Formula; Space group; System; Method; Remark; Result
reaction CHC* → CH* + C* on Ru/Si-terminated CsCl-type RuSi(110) precovered with 14.4 Si per nm²; -; 0.97 nm² of surface per periodic cell; harmonic transition-state theory on optB88-vdW//rev-vdW-DF2; "the same calculation in rev-vdW-DF2 missed its lab check on clean surfaces' barriers; an adsorbed state may be short-lived; the surface itself rearranges"; "log10 of the forward rate constant in s⁻¹ (200 °C) -5.2; log10 of the forward rate constant in s⁻¹ (300 °C) -1.9; log10 of the forward rate constant in s⁻¹ (400 °C) 0.4"
As vacancy plus H close to the interface between Al2O3 and the cation-terminated (001) face of In0.5Ga0.5As; -; 7.9 Å into In0.5Ga0.5As from interface 1 (cation-terminated top (001) face of In0.5Ga0.5As, in contact with Al2O3); r²SCAN; "one site in one model; a metastable level in HSE06; the same calculation in HSE06 missed its lab check"; transition level above valence band of In0.5Ga0.5As (+2/+1) 0.16 eV
InAl3As4; P-43m; Br on As's site, an ordered alloy, with the pure elements as reservoirs; HSE06; not checked against measurements; "formation energy with Fermi level in mid gap 1.33 eV; most stable charge with Fermi level in mid gap 2 e; formation energy with Fermi level at valence band top (charge +2) -0.82 eV; formation energy with Fermi level at valence band top (charge 0) 2.17 eV"
pre-reaction complex of the gas-phase protolysis ZrF4 + CH3CH(CH3)OH → Zr(CH3CH(CH3)O)F3 + HF; -; spin multiplicity 1; ωB97X-D3(BJ); -; "Zr-F distance (bond that the reaction breaks) 1.93 Å; Zr-F Mayer bond order (bond that the reaction breaks) 0.83; H-O distance (bond that the reaction breaks) 0.97 Å; H-O Mayer bond order (bond that the reaction breaks) 0.94; Zr-O distance (bond that the reaction forms) 2.33 Å; Zr-O Mayer bond order (bond that the reaction forms) 0.26"
interstitial H near the interface of SiO2 on relaxed Si0.25Ge0.75(001); -; 8.6 Å into the Si0.25Ge0.75 from interface 1, bonded to 1 Ge + 1 Si at charge +1, bonded to 1 Si at charge -1; HSE06; "one site in one model; this method missed its lab check"; "transition level above valence band of Si0.25Ge0.75 (+1/-1) 0.33 eV; transition level below conduction band of Si0.25Ge0.75 (+1/-1) 0.51 eV; transition level above valence band of amorphous SiO2 (+1/-1) 4.70 eV; transition level below conduction band of amorphous SiO2 (+1/-1) 2.78 eV"
reaction 7/5 WO2Cl2(g) + 4/5 SiH(CH3)3(g) → W(s) + 2/5 WOCl3(g) + 4/5 SiCl2(g) + 12/5 CO(g) + 4 H2(g); -; -; r2SCAN+rVV10//rev-vdW-DF2; this method missed its lab check, putting depositions too far uphill; "electronic reaction energy 7.55 eV; reaction free energy with each gas at 1 bar (200 °C) 3.36 eV; reaction free energy with each gas at 1 bar (300 °C) 2.65 eV; reaction free energy with each gas at 1 bar (400 °C) 1.94 eV"
amorphous oxide of In and Zn in the atomic ratio 1:2; -; "O atom (bonded to 1 In and 3 Zn; to 2 In and 2 Zn without the defect; 2.64 Å from the defect) at interstitial H (charge -1; as a hydroxyl; nearest metals Zn at 2.2 Å, Zn at 2.4 Å, Zn at 2.5 Å, In at 2.7 Å and In at 2.7 Å)"; LAK on r2SCAN geometries; "such values missed their lab check; a learned potential made the glass; metals trap two of the electrons, and in HSE06 such forms are almost never as stable as charge +1; includes a lasting rearrangement of the glass"; quadrupole coupling C_Q of ¹⁷O 2.96 MHz
Si vacancy with added 2 H near the interface of nitrided SiO2 on 4H-SiC(11-20); -; d = 2.2 Å into 4H-SiC from interface 1; HSE06; "one site in one model; a metastable level; the defect moves or rebonds away from this site; includes a wider rearrangement of the stack; this method missed its lab check"; transition level above valence band of 4H-SiC (+2/+1) 0.93 eV
bare β-Si3N4 (0001) surface; -; "N atom (in C8H19N2Si; bonded to C and Si, and to Si of the surface; N-C 1.53 Å, N-Si 1.84 Å, N-surface Si 1.77 Å) of reacted SiH2(NHtBu)2 (split into C8H19N2Si (on N and Si), H (on Si) and 2 × H (on N)), surface coverage 0.67 nm⁻²"; r2SCAN ΔSCF on r2SCAN+rVV10 geometries; "not checked against measurements; the surface is metastable, as it has a lower form; other products may be lower"; "core-level N 1s binding-energy shift (relative to N bonded to H, C and Si in gaseous SiH2(NHtBu)2) -0.26 eV; initial-state part of the N 1s shift (relative to N bonded to H, C and Si in gaseous SiH2(NHtBu)2) 1.59 eV; final-state (screening) part of the N 1s shift (relative to N bonded to H, C and Si in gaseous SiH2(NHtBu)2) -1.85 eV"
interstitial-type O defect near the boundary of non-crystalline Hf0.5Zr0.5O2 on non-crystalline SiO2; -; amorphous Hf0.5Zr0.5O2 layer, 1.2 Å away from interface 1, bonded to 3 zirconium atom(s) when the charge is +1 and 3 when it is -2; TASK; "one site in one model; a metastable level in HSE06; the glass itself may hold the carrier; includes a wider rearrangement of the stack; the defect moves or rebonds away from this site; the same calculation in HSE06 missed its lab check"; transition level above valence band of amorphous Hf0.5Zr0.5O2 (-1/-2) 0.65 eV
ordered Hf0.5Zr0.5O2; P-1, triclinic; Sc-on-Hf substitution (ScHf), ordered phase of the alloy, optimal growth conditions for incorporation, chemical potentials of -8.01 eV (Sc) and -9.21 eV (Hf) relative to their elemental references; r2SCAN with HSE06 band edges; not checked against measurements; "formation energy with Fermi level at valence band top (charge +1) 0.93 eV; formation energy with Fermi level at valence band top (charge -1) 2.50 eV; formation energy with Fermi level in mid gap -0.19 eV"
(001) silicon with HfO2 over an interlayer of SiO2; -; "O atom (bonded to 1 Si at 1.56 Å and 1 Hf at 2.01 Å with an angle of 126°; 5.9 Å from the defect's centre; 0.1 Å into the amorphous HfO2 from the SiO2/HfO2 interface nearest the channel's upper face) at an O vacancy (charge 0; 0.9 Å into the amorphous SiO2 from the SiO2/HfO2 interface nearest the channel's upper face) in a stack"; HSE06 ΔSCF; "atoms' shifts narrowly missed their lab check; one small model of the interface; includes a wider rearrangement of the stack; its carriers may lie in a trap of the stack's own; atoms move off their sites; a lower structure may be missing; includes this model's interface dipole"; core-level O 1s binding-energy shift (relative to the mean line inside the amorphous SiO2 on the channel's upper face without the defect) -1.54 eV
intermediate in the gas-phase ligand metathesis RhCl3 + GeH4 → RhHCl2 + GeH3Cl; -; S = 0, has the new Rh–H bond and the Rh–Cl bond to be cleaved, lacks the other reacting bonds; PBE0-D3(BJ)//ωB97X-D3(BJ); "not checked against measurements; a ground state's spin is unsure"; enthalpy at 298 K relative to the separated reactants -91.9 kJ/mol
acac* + N2H4* → Hacac* + NH2NH* on Ir(100); -; Hacac: acetylacetone (enol), acac: acetylacetonate; RPBE//rev-vdW-DF2; not checked against measurements; reaction energy (each species adsorbed separately) -0.09 eV
TaN; P-62m; added In atom, having taken the site of one N, which it pushed off; r²SCAN; -; "Bader charge of In -0.58 e; magnetic moment of In 0.01 μB; relaxation volume 26.2 Å³; shortest In-Ta distance 2.41 Å; shortest In-N distance 2.80 Å"
ordered Mg0.25Zn0.75Se; P-43m, cubic; S-on-Se substitution (SSe), ordered phase of the alloy; DD-RSH-CAM; -; only stable charge 0.00 e
S substituting for Si at the (103)[010] symmetric tilt grain boundary in C11b WSi2; -; one solute atom per 1.00 nm²; r²SCAN; not checked against measurements; free-surface segregation energy from a substitutional site in bulk WSi2 (negative if bound) (solute at its most stable site on either fracture surface) -3.85 eV
α-cristobalite SiO2(101) with 4.9 F per nm²; -; ligand transfer F* + Ga(NMe2)3 → NMe2* + GaF(NMe2)2, which hands NMe2 to a top Si atom (originally bonded to 3 O and 1 F), 1.63 nm² cell; HSE06-D3(BJ)//r2SCAN+rVV10; not checked against measurements; "adsorption energy before reaction (negative if bound) -0.61 eV; reaction energy (from the separated reactants to the separated products) -0.11 eV; reaction energy (from the separated reactants to the adsorbed products, before desorption) -0.80 eV; desorption energy of the gaseous product 0.68 eV"
ZrN; Fm-3m; O trapped at a vacancy of Zr, O next to 3 Zr and 4 N; r²SCAN; -; "vibrational energy ħω of O in the fixed host (lowest of three modes) 58 meV; vibrational energy ħω of O in the fixed host (middle of three modes) 73 meV; vibrational energy ħω of O in the fixed host (highest of three modes) 73 meV"
H:Si0.5Ge0.5(100)-(2×1) with both atoms of every dimer singly H-terminated; -; "Cl atom (in Cl3In; bonded to In; one of 2 alike) of reacted InCl3 (inserted into a surface Ge-Si bond), surface coverage 0.82 nm⁻²"; r2SCAN on r2SCAN+rVV10 geometries; "one random arrangement of the alloy; other products may be lower"; "Bader charge of Cl (ground state) -0.60 e; Bader charge of Cl (with the core hole, counting its charge) 0.09 e; adsorbate's gain of Bader electrons with the core hole (which overstates the charge transfer) 0.33"
amorphous Ga-Zn oxide (Ga:Zn = 5:1); -; Ga atom (bonded to 4 O at 1.84 to 1.89 Å), defect-free, quenched sample 4; r2SCAN with semicore states; "such values missed their lab check; a learned potential made the glass"; quadrupole coupling C_Q of ⁷¹Ga 13.6 MHz
amorphous AlF3; -; reaction Al(TMEDA)* + 3 F* → Al vacancy + AlF3(TMEDA)(g) (TMEDA = tetramethylethylenediamine) at a top Al atom (originally bonded to 5 F), simulation cell with a 1.39 nm² cross-section parallel to the surface; RPBE//r2SCAN+rVV10; "not checked against measurements; a state may be metastable; one site of one small amorphous model"; desorption energy of the etch product 1.59 eV
amorphous In-Ga-Zn oxide (In:Ga:Zn = 10:1:1); -; "In atom (bonded to 5 O; 3.09 Å from the defect) at an O vacancy holding one H (charge -1; as H on metal; the missing O was bonded to 2 In and 1 Ga; nearest metals In at 1.6 Å, In at 2.1 Å, Ga at 2.4 Å, Zn at 3.6 Å and In at 3.9 Å)"; LAK on r2SCAN geometries; "such values missed their lab check, which had only other elements; a learned potential made the glass; it may ionize in a larger cell; metals trap two of the electrons, and in HSE06 such forms are almost never as stable as charge +1"; quadrupole coupling C_Q of ¹¹⁵In -261 MHz
HfO2; Pca21; vacancy of Hf next to interstitial H, charge -1, C1 symmetry, local vibrational mode: the 2nd highest of 3, a bend or wag of H across its bond to O; PBEsol at r2SCAN's lattice; -; harmonic wavenumber 1017 cm-1
lithium metaniobate (LiNbO3); R3c, rhombohedral; (10-11)-oriented surface, LiNbO3 structure type, stepped 16.9 Å slab, surface cell 5.50 Å × 9.11 Å, γ = 94°, on one slab face, the O site 0.10 Å beneath the outermost atom; r²SCAN; "may depend on the slab's thickness; the slab may have begun to change phase, so it may depend on the thickness"; "Bader charge -1.20 e; shortest O-Nb distance 1.804 Å"
(10-14) CoCl2; -; reaction Co* + 2 Cl* + H2O(g) → Co vacancy + CoCl(OH)(g) + HCl(g) at a top Co atom (originally bonded to 5 Cl), simulation cell with a 1.49 nm² cross-section parallel to the surface; r2SCAN+rVV10; this method missed its lab check on which materials etch; overall reaction energy per atom removed 3.65 eV
the reaction SiH3CH3* → SiH2CH3* + H* on Si-terminated tetragonal MoSi2(112) precovered with 2.4 (CH3)3CN per nm²; -; 1.65 nm² cell; r2SCAN+rVV10//rev-vdW-DF2; the same calculation in rev-vdW-DF2 missed its lab check on clean surfaces' barriers; "activation barrier from the adsorbed reactant 1.17 eV; reverse activation barrier from the separately adsorbed products 1.98 eV; energy of the transition state relative to the gas-phase reactant 0.89 eV"
boron out-diffusion at the Si-terminated C49-TiSi2(021) surface; -; axes a < c < b, 1.2 B atoms/nm², from its most stable site 2.37 to 4.73 Å deep to that up to 2.37 Å deep; RPBE on rescaled rev-vdW-DF2 geometries; "not checked against measurements; the real surface would probably be partly covered by its own adatoms; a host atom moved far off its site; the saddle leads to a state with a displaced host atom"; overall barrier (without zero-point energy) 1.16 eV
second intermediate of the Si(OH)2F–OSiH3 cluster (modelling SiO2) during hydrolytic cleavage of its Si–O bond in water; -; "2 further explicit waters, in pure water, associative path; at this point: adduct"; B3LYP-D4/C-PCM; -; Si-O distance (bond to the leaving group) 1.786 Å
IGZO (ZnInGaO4); R3m, rhombohedral; indium monovacancy (V_In), ordered model, q = -3, n_def = 1×10²⁰ cm⁻³, without phonon-carrier scattering; r2SCAN + T-matrix and Boltzmann transport; "this method missed its lab check on dopants that give free carriers; the defect's scattering is probably a little low; the real, disordered material conducts heat much less well; a lower structure may have been missed; this charge state may not be the stable one"; lattice thermal conductivity at 300 K (along c) 13.1 W/(m K)
amorphous Ga-Zn oxide (Ga:Zn = 1:5); -; "Ga atom (bonded to 4 O; 2.86 Å from the defect) at an O vacancy holding one H (charge +1; as H on metal; the missing O was bonded to 2 Ga and 1 Zn; nearest metals Ga at 1.7 Å, Zn at 2.0 Å, Ga at 2.9 Å, Zn at 3.1 Å and Ga at 3.4 Å)"; LAK on r2SCAN geometries; "such values missed their lab check; a learned potential made the glass"; quadrupole coupling C_Q of ⁷¹Ga -18.3 MHz
4H-SiC; P63mc; O on C's site next to Si on C's site, 4H polytype, charge +1, spin 1/2, on the hexagonal site of C and the quasi-cubic site of C, about Cs symmetry, nucleus: Si with 4 Si at 2.15 to 2.20 Å, part of the defect, 3.12 Å from the atom with the most spin; r2SCAN on HSE06 geometries; this charge is never the stable one; net spin on the atom (in its Voronoi cell) 0.009 electrons